amorphous InGaZnO$_{4}$ with 6.9 OH/nm², MoOCl4 adsorbed, 1.16 nm² cell, gas at 10 Pa; transition-state theory on optB88-vdW//r2SCAN+rVV10 (remark: not checked against measurements; includes a rearrangement of the surface; one patch of a glass that a learned potential made; the adsorbed molecule has a nearly broken bond; the slab has a lower form); log10 of the equilibrium fractional coverage by the intact molecule, ignoring reactions (250 °C) 0.0